Ba2Ca3Y4O11 (C2/m) | GGA-PBE | density 4.94 g/cc | decomposition energy (negative if stable) 26 meV atom⁻¹ | atomization energy per atom 6.19 eV per atom
orthorhombic TcNa$_3$O$_4$ (Pmn2$_1$, No. 31) | r²SCAN | density 3.36 g/cc | atomization energy per atom 4.36 eV per atom
FeSeS (P213) | r²SCAN | density 6.35 g/cc | atomization energy per atom 3.75 eV per atom
HfOS (P213) | r²SCAN | density 8.21 g/cc | decomposition energy (negative if stable) -4 meV atom⁻¹ | atomization energy per atom 6.86 eV per atom
GdAlWO6 (P-31c) | r²SCAN+U | density 7.12 g/cc | decomposition energy (negative if stable) 26 meV atom⁻¹
Ti2RuOs4Ge3 (R-3m) | r²SCAN | density 13.96 g/cc | atomization energy per atom 6.34 eV per atom | density of states at the Fermi level 0.08 per eV per atom
lutetium metaphosphate (R32, #155) | r²SCAN | density 2.71 g/cc | decomposition energy (negative if stable) 21 meV atom⁻¹ | atomization energy per atom 5.78 eV per atom
BaThO3 (R3c) | r²SCAN | density 7.53 g/cc | atomization energy per atom 6.90 eV per atom; vs lab value: BaThO3 (phase not stated): density 7.66 g/cm³
rhombohedral Ag$_3$BO$_3$ (R32, No. 155) | r²SCAN | density 6.79 g/cc | decomposition energy (negative if stable) 59 meV atom⁻¹ | atomization energy per atom 4.28 eV per atom | density of states at the Fermi level 0.14 per eV per atom
monoclinic W$_9$Fe$_2$Cs$_3$O$_{30}$ (Cm, No. 8) | r²SCAN+U | density 6.53 g/cc | decomposition energy (negative if stable) 49 meV atom⁻¹
orthorhombic Nb$_2$CuS$_4$ (Pmc2$_1$, No. 26) | r²SCAN+rVV10 | density 4.96 g/cc | decomposition energy (negative if stable) -25 meV atom⁻¹ | atomization energy per atom 5.42 eV per atom | density of states at the Fermi level 0.34 per eV per atom
orthorhombic Si$_7$B$_6$O$_{23}$ (Ima2, No. 46) | r²SCAN | density 1.22 g/cc
NaRu2As2 (I4/mmm) | r²SCAN | density 6.95 g/cc | atomization energy per atom 4.31 eV per atom | density of states at the Fermi level 0.46 per eV per atom
triclinic ordered PtBr$_{0.5}$Cl$_{1.5}$ (P1, No. 1) | r²SCAN+D4 | density 6.59 g/cc
trigonal K$_3$Sb$_4$As$_3$ (P-3, No. 147) | GGA-PBE | density 3.20 g/cc | atomization energy per atom 2.51 eV per atom
cubic AlNbNi$_2$ (Fm-3m, No. 225) | GGA-PBE | density 7.32 g/cc | decomposition energy (negative if stable) 3 meV atom⁻¹ | atomization energy per atom 5.43 eV per atom | density of states at the Fermi level 0.60 per eV per atom
Mn2CH2 (P-3m1) | r²SCAN | density 5.88 g/cc | atomization energy per atom 3.73 eV per atom | density of states at the Fermi level 0.414 per eV per atom
monoclinic Ni$_3$Mg$_5$Sb (P2, No. 3), ISPIN = 1 | r²SCAN | density 4.61 g/cc | atomization energy per atom 2.98 eV per atom | density of states at the Fermi level 0.381 per eV per atom
Mn1 Te6 Y3 (R3, rhombohedral) | GGA-PBE | density 5.38 g/cc | decomposition energy (negative if stable) 121 meV atom⁻¹ | atomization energy per atom 4.11 eV per atom | density of states at the Fermi level 0.47 per eV per atom
triclinic PaCl$_4$F (P-1, No. 2) | r²SCAN+rVV10 | density 4.02 g/cc | decomposition energy (negative if stable) 0 meV atom⁻¹ | atomization energy per atom 4.70 eV per atom
tetragonal GaCr$_4$VGe$_2$ (I4/mcm, No. 140) | r²SCAN | density 6.84 g/cc | atomization energy per atom 3.78 eV per atom | density of states at the Fermi level 0.497 per eV per atom
(H3O)Cs2HSeO4(SeO4)·H2O (P1) | r²SCAN | density 2.59 g/cc | decomposition energy (negative if stable) 19 meV atom⁻¹ | atomization energy per atom 3.58 eV per atom
Sr2RhH5 (I4mm) | r²SCAN+rVV10 | density 4.34 g/cc | decomposition energy (negative if stable) -9 meV atom⁻¹ | atomization energy per atom 3.35 eV per atom; vs lab value: Sr2RhH5 (fluorite-type metal lattice, Fm-3m): density 4.2 g/cm³
BeAl2O4 (Fd-3m) | GGA-PBE | density 3.60 g/cc | decomposition energy (negative if stable) 54 meV atom⁻¹ | atomization energy per atom 6.17 eV per atom; vs lab value: BeAl2O4 (chrysoberyl, Pnma): density 3.7 g/cm³ (from specific gravity)